Computed values

We ran rev-vdW-DF2 on CCHCHCHCCHO(ads) → CCHCHCHC(ads) + HCO(ads) on Ir(211) (remark: this method missed its lab check) and found that its activation barrier from the adsorbed reactant is 0.72 eV.
When the reaction AlFI2* → AlI2* + F* on Al/Ni-terminated NiAl(110) is calculated with rev-vdW-DF2 (remark: this method missed its lab check; a bond is so stretched that an adsorbate may be little more than its pieces), the activation barrier from the adsorbed reactant is 0.84 eV.
We ran RPBE//rev-vdW-DF2 on dissociation of adsorbed CH2CHCHC into CHCHCHC* and H* on Al-terminated θ-CuAl2(001) and found that its activation barrier from the adsorbed reactant is 1.39 eV.
When the surface reaction SiHF_ads → SiH_ads + F_ads on single-crystal Rh(211) is calculated with optB88-vdW//rev-vdW-DF2 (remark: the same calculation in rev-vdW-DF2 missed its lab check), the activation barrier from the adsorbed reactant is 1.01 eV.
We ran rev-vdW-DF2 on the surface reaction SiF2_ads → SiF_ads + F_ads on single-crystal Mo(321) (remark: this method missed its lab check) and found that its activation barrier from the adsorbed reactant is 0.17 eV and its energy of the transition state relative to the gas-phase reactant is -2.79 eV.
When the reaction CH3CH2CH2* → CH3CH2CH* + H* on Si-terminated HfSi(210) (axes b < c < a) is calculated with RPBE//rev-vdW-DF2, the activation barrier from the adsorbed reactant is 0.91 eV.
We ran rev-vdW-DF2 on the loss of one ligand from Ru(acac)2* to give Ru(acac)* + acac* on Ru(10-15) (acac: acetylacetonate) (remark: this method missed its lab check; the barrier may be too low, as DFT didn't follow the whole path) and found that its activation barrier from the adsorbed reactant is 0.31 eV.
We ran RPBE//rev-vdW-DF2 on dissociation of adsorbed CHCHCHC into CHCHCC* and H* on Al-terminated Al3Ti(110) and found that its activation barrier from the adsorbed reactant is 1.16 eV.
We ran RPBE//rev-vdW-DF2 on dissociation of adsorbed AlBrCl into AlCl* and Br* on Al-terminated Al3Ta(110) and found that its activation barrier from the adsorbed reactant is 0.50 eV.
We ran r2SCAN+rVV10//rev-vdW-DF2 on *WO(C2H5)Cl3 → *WO(C2H4)Cl3 + *H over W(110) (remark: the same calculation in rev-vdW-DF2 missed its lab check) and found that its activation barrier from the adsorbed reactant is 0.73 eV.
We ran RPBE//rev-vdW-DF2 on the reaction Mo(NH3)F2* → MoF2* + NH3* on Mo/N-terminated β-Mo2N(001) and found that its activation barrier from the adsorbed reactant is 0.72 eV.
When bond cleavage in SiH2Cl2* yielding SiHCl2* and H* on the Ni/Si-terminated (111) facet of NiSi decorated with Si adatoms at 2.6 nm⁻² (1.16 nm² of surface per periodic cell) is calculated with optB88-vdW//rev-vdW-DF2 (remark: the same calculation in rev-vdW-DF2 missed its lab check on clean surfaces' barriers), the activation barrier from the adsorbed reactant is 0.40 eV, the reverse activation barrier from the separately adsorbed products is 1.06 eV and the energy of the transition state relative to the gas-phase reactant is -0.09 eV.
We ran rev-vdW-DF2 on C2H6* ⟶ C2H5* + H* at the Al-terminated (110) facet of γ-phase TiAl (remark: this method missed its lab check) and found that its activation barrier from the adsorbed reactant is 1.45 eV and its energy of the transition state relative to the gas-phase reactant is 1.26 eV.
When the reaction Ni(dmap)* → Ni* + dmap* on Ni-terminated δ-Ni2Si(100) (axes b < a < c) (dmap: 1-dimethylamino-2-propoxide) is calculated with rev-vdW-DF2 (remark: this method missed its lab check), the activation barrier from the adsorbed reactant is 1.29 eV.
We ran r2SCAN+rVV10//rev-vdW-DF2 on the reaction SiFI2* → SiFI* + I* on Si/Ti-terminated C54-TiSi2(131) (axes a < b < c) (remark: the same calculation in rev-vdW-DF2 missed its lab check; the barrier may be far too high, as the path may not begin at the reactant's lowest pose) and found that its activation barrier from the adsorbed reactant is 0.30 eV.
When the splitting of surface-bound Si2Cl6 into adsorbed SiCl2SiCl3 and one chlorine adatom on the silicon-terminated (111) face of CoSi2 precovered with 2.7 cobalt atoms per square nanometer (1.12 nm² of surface per periodic cell) is calculated with RPBE//rev-vdW-DF2 (remark: DFT didn't follow the whole path; the saddle is mainly another motion than the bond's breaking; the reactant is unbound in this method, so this means little), the activation barrier from the adsorbed reactant is 0.11 eV.